First-principles data

SevenNet-0 (machine-learned potential) predicts that neutral antisite niobium on the hafnium sublattice (Nb_{Hf}) (site 1 of 2) in C6Hf3NbTa2 in P-1, no. 2 (24-atom cell, from the pure elements) has an energy of formation of 1.05 eV.
DFT-r2SCAN predicts that a neutral hafnium vacancy defect (Vac_{Hf}) (8-fold site) in Ga3Hf5 in P63/mcm, no. 193 (32-atom cell, Ga-rich) has an energy of formation of 1.87 eV.
DFT (LDA) gives a neutral cobalt vacancy defect (Vac_{Co}) in CoGe4Ni3 in Pm, no. 6 (32-atom cell, from the pure elements) (remark: doubtful: it includes the strain energy of another functional's geometry) an energy of formation of 1.26 eV.
r2SCAN+D3(BJ) predicts that a neutral Li interstitial in BiSBr in P21/m (24-atom cell, from the pure elements) has an energy of formation of -1.22 eV.